{"compound": "SrCa3 (111)", "space_group": "Pm-3m", "system": "thickness t = 9.7 Å", "method": "LDA", "surface energy [J/m2]": 0.64}
{"compound": "pyrite-type PtBi2", "space_group": "Pa-3", "system": "(001) surface, 13.7 Å film", "method": "PET-OMat-S (machine-learned potential)", "surface energy [J/m2]": 0.39}
{"compound": "CuFe (110)", "space_group": "P4/mmm", "system": "thickness t = 8.7 Å", "method": "EAM (force field)", "surface energy [J/m2]": 1.53}
{"compound": "Ru (0001)", "system": "thickness t = 10.7 Å", "method": "RPBE", "surface energy [J/m2]": 2.44}
{"compound": "SrBaCl4 (101)", "space_group": "P4/mmm", "system": "thickness t = 4.1 Å", "method": "r²SCAN", "remark": "doubtful: it includes the strain energy of another functional's geometry", "surface energy [J/m2]": 0.20}
{"compound": "SnTiO4 (010)", "space_group": "Cmmm", "system": "thickness t = 13.4 Å", "method": "rigid-ion Morse (force field)", "surface energy [J/m2]": 1.80}
{"compound": "Zn2SSe", "space_group": "P3m1", "system": "(11-20) surface, 7.8 Å film", "method": "PET-OMat-S+D3(BJ) (machine-learned potential)", "surface energy [J/m2]": 0.53}
{"compound": "Li2SbNbO6 (010)", "space_group": "Amm2", "system": "thickness t = 13.3 Å", "method": "PW91", "remark": "doubtful: it includes the strain energy of another functional's geometry", "surface energy [J/m2]": 0.11}
{"compound": "rutile VO2", "space_group": "P42/mnm", "system": "(100) surface, 9.1 Å film", "method": "PET-OMAD-S (machine-learned potential)", "surface energy [J/m2]": 0.73}
{"compound": "cubic SrF2 (111)", "system": "thickness t = 6.7 Å", "method": "PBEsol+D3(BJ)", "surface energy [J/m2]": 0.69, "experiment": "surface energy = 0.43 J/m² (single crystal, (111) face, cleavage)"}
{"compound": "BiSb3SeTe5", "space_group": "Cm", "system": "(010) surface, 8.5 Å film", "method": "r²SCAN+D3(BJ)", "remark": "doubtful: it includes the strain energy of another functional's geometry", "surface energy [J/m2]": 0.37}
{"compound": "Ti2SiSn (100)", "space_group": "Pmn21", "system": "thickness t = 5.7 Å", "method": "PBE", "surface energy [J/m2]": 1.42}
{"compound": "Ag (111)", "system": "thickness t = 7.2 Å", "method": "PET-MAD-S 1.6 (machine-learned potential)", "surface energy [J/m2]": 0.94, "experiment": "Ag (Fm-3m): mean surface energy = 1.14 J/m² (crystal-vapour)"}
{"compound": "BGaAlP3", "space_group": "Imm2", "system": "(010) surface, 3.6 Å film", "method": "PBE+D3", "remark": "doubtful: it includes the strain energy of another functional's geometry", "surface energy [J/m2]": 0.81}
{"compound": "Ni (111)", "system": "thickness t = 6.1 Å", "method": "LDA (VWN)", "remark": "doubtful: it includes the strain energy of another functional's geometry", "surface energy [J/m2]": 2.50, "experiment": "Ni (Fm-3m): mean surface energy = 2.28 J/m² (crystal-vapor)"}
{"compound": "monoclinic AlGaO3 (100)", "system": "thickness t = 11.8 Å", "method": "PBE+D3(BJ)", "remark": "doubtful: it includes the strain energy of another functional's geometry", "surface energy [J/m2]": 0.95}
{"compound": "InBAsP", "space_group": "Pmn21", "system": "(100) surface, 7.4 Å film", "method": "PBE+D3(BJ)", "remark": "doubtful: it includes the strain energy of another functional's geometry", "surface energy [J/m2]": 0.81}
{"compound": "AlN (001)", "space_group": "Fm-3m", "system": "thickness t = 6.1 Å", "method": "PET-OMat-S (machine-learned potential)", "surface energy [J/m2]": 1.29}
{"compound": "Sn3Se2Te (100)", "space_group": "Immm", "system": "thickness t = 4.4 Å", "method": "PET-OMAD-S (machine-learned potential)", "surface energy [J/m2]": 0.24}
{"compound": "TiGeO4 (010)", "space_group": "Cmmm", "system": "thickness t = 6.4 Å", "method": "r²SCAN+rVV10", "remark": "doubtful: it includes the strain energy of another functional's geometry", "surface energy [J/m2]": 1.12}
{"compound": "Al2Ga3P5 (11-20)", "space_group": "R3m", "system": "thickness t = 3.9 Å", "method": "PET-MAD-S 1.6 (machine-learned potential)", "surface energy [J/m2]": 0.75}
{"compound": "TiHf3C2N2 (110)", "space_group": "P4mm", "system": "thickness t = 6.8 Å", "method": "vdW-DF-C09", "remark": "doubtful: it includes the strain energy of another functional's geometry", "surface energy [J/m2]": 2.02}
{"compound": "L12 Co3Ti (111)", "space_group": "Pm-3m", "system": "thickness t = 6.1 Å", "method": "MEAM (force field)", "surface energy [J/m2]": 2.38}
{"compound": "SnO2 (0001)", "space_group": "P3221", "system": "thickness t = 6.4 Å", "method": "r²SCAN", "remark": "doubtful: it includes the strain energy of another functional's geometry", "surface energy [J/m2]": 0.82}
{"compound": "rock salt InAs (001)", "system": "thickness t = 16.9 Å", "method": "PBEsol", "remark": "doubtful", "surface energy [J/m2]": 0.46, "experiment": "InAs (F-43m): surface energy = 0.43 J/m² (single crystal, (110) face, indentation)"}
{"compound": "zinc-blende BP", "space_group": "F-43m", "system": "(110) surface, 9.6 Å film", "method": "revPBE", "surface energy [J/m2]": 1.85}
{"compound": "Sr2GaTaO6", "space_group": "I4/m", "system": "(100) surface, 11.1 Å film", "method": "PBEsol", "surface energy [J/m2]": 1.31}
{"compound": "TlCl", "space_group": "Fm-3m", "system": "(001) surface, 16.3 Å film", "method": "PBEsol", "remark": "doubtful: it includes the strain energy of another functional's geometry", "surface energy [J/m2]": 0.10}
{"compound": "dhcp Co (0001)", "space_group": "P63/mmc", "system": "thickness t = 13.9 Å", "method": "PET-OMat-S (machine-learned potential)", "surface energy [J/m2]": 2.13, "experiment": "Co (phase not stated): mean surface energy = 1.95 J/m² (at melting point)"}
{"compound": "Ti4CN3", "space_group": "P4/mmm", "system": "(110) surface, 10.7 Å film", "method": "LDA", "remark": "doubtful: it includes the strain energy of another functional's geometry", "surface energy [J/m2]": 1.93}
{"compound": "WNbO4 (100)", "space_group": "Cmmm", "system": "thickness t = 7.0 Å", "method": "LDA", "remark": "doubtful: it includes the strain energy of another functional's geometry", "surface energy [J/m2]": 1.84}
{"compound": "K2CdSiSe4", "space_group": "I-4", "system": "(100) surface, 11.3 Å film", "method": "LDA", "remark": "doubtful: it includes the strain energy of another functional's geometry", "surface energy [J/m2]": 0.31}